First-principles data

Task: estimate the DFT-r2SCAN result for B(i) in Ti2AlN (P6_3/mmc) (most stable position, B coordination: 3 Al + 6 Ti).
Answer: nearest B–Al separation 2.09 Å, nearest B–Ti separation 2.70 Å and B offset from the nearest ideal Al position 1.72 Å